[r2SCAN meta-GGA] PrTlMo2O8 (P4/nnc): calculated widest gap near the Fermi level = 1.609 eV
[r2SCAN meta-GGA] W5NbTa4 (P4/mmm): lattice constant a = 3.226 Å, lattice constant c = 16.14 Å
[SevenNet-0 (machine-learned potential)] PtNi5Fe4V2 (I4mm): energy of formation = -0.12 eV per atom
[r2SCAN meta-GGA] Ti5Co4Al (P4/mmm), (110) surface, 4.1 Å film (remark: doubtful): net moment = 0.07 μB per atom
[r2SCAN meta-GGA] AgPd6Mn2 (C2/m) (remark: not the ground state): volume = 15.2 Å³ per atom
[DFT-LDA] Zn3MgS3Te (P3m1), neutral tellurium vacancy (V_Te) (next to 4 Zn), calculated in a cell of 48 atoms: calculated gap between filled and empty levels = 0.062 eV
[r2SCAN meta-GGA] Ag5MgCa4 (P4/mmm), cadmium incorporated on the magnesium sublattice (Cd_Mg), substitution level 1/4: density of states within about 0.4 eV of the Fermi level = 0.530 states/eV per atom
[BEEF-vdW] In2AgNi2, thin film exposing the (11-20) face, with a thickness of about 9 Å: work function = 4.53 eV
[r2SCAN+D3(BJ)-ATM] Nb4Ti(100) slab (C2/m), 13.4 Å slab: surface energy = 2.78 J/m²
[DFT (PBEsol)] CuScOS(101) slab (P4/nmm), 16.5 Å slab: calculated smallest direct gap = 1.512 eV
[DFT (PBEsol)] Ni4Re (I4/m): volume = 11.1 Å³ per atom
[mTASK] Al5AsP3Sb (Cm): hole mass (harmonic mean over directions) = 0.351 m_e